wurtzite AlN in P63mc, C on N's site next to Ge on Al's site, charge -1, spin 1/2, about Cs symmetry, nucleus: N with 3 Al at 1.86 to 1.87 Å and 1 Ge at 2.05 Å, 2.05 Å from the atom with the most spin
functional: HSE06
remark: this charge is never the stable one
¹⁴N principal hyperfine coupling constant (smallest in magnitude): 58.9 MHz
¹⁴N principal hyperfine coupling constant (middle by magnitude): 59.2 MHz
largest-magnitude principal component of the nitrogen-14 hyperfine interaction: 75.0 MHz
core contribution to A_iso(¹⁴N): -4.23 MHz

MgO, N substitutional on O paired with a Na substitutional on Mg, charge +1, spin 1/2, about Cs symmetry, nucleus: N with 1 O at 1.46 Å, 4 Mg at 1.96 to 2.38 Å and 1 Na at 2.70 Å, part of the defect and with the most spin
functional: HSE06
remark: this charge is never the stable one
¹⁴N principal hyperfine coupling constant (smallest in magnitude): -16.3 MHz
¹⁴N principal hyperfine coupling constant (middle by magnitude): -16.9 MHz
largest-magnitude principal component of the nitrogen-14 hyperfine interaction: 98.9 MHz
core contribution to A_iso(¹⁴N): -37.9 MHz